Simulation summary

Compound  Case  Theory  Heat of solution of zirconium on the niobium sublattice [eV]  Enthalpy of solution of Zr substituting for Nb at the solubility limit [eV]  Misfit volume of substitutional zirconium on the niobium sublattice [Å^3]  Zr_Nb–vacancy binding energy [eV]
hexagonal NbSi2  dilute Zr dopant  r²SCAN  -1.41  0.56  5.4  0.11